tetragonal CoPtAl2 (space group P4/mmm) by PET-OMat-S (machine-learned potential) => formation enthalpy -0.77 eV per atom
monoclinic Hf3NbN4 (space group P2/m) by GGA-PBE => density ρ 12.40 g cm⁻³, average distance from each atom to its closest neighbor 2.238 angstrom